At the RPBE//r²SCAN+rVV10 level, the reaction CH3O3S* + H2 → MeSO3H + H* at a full inhibitor layer of methanesulfonic acid (bound by MeSO3H → CH3SO3* + ½ H2; 5.7 per nm²) on bare Ru(0001) (1.57 nm² cell) (remark: r2SCAN+rVV10 missed its lab check on layers' densities and losses; the reference surface relaxed to a lower form) shows an E(adsorbed products) − E(separated reactants) of 0.81 eV, a ΔE<sub>r</sub> for non-interacting reactants going to non-interacting products of -0.15 eV and a desorption energy of the gaseous by-product of -0.95 eV.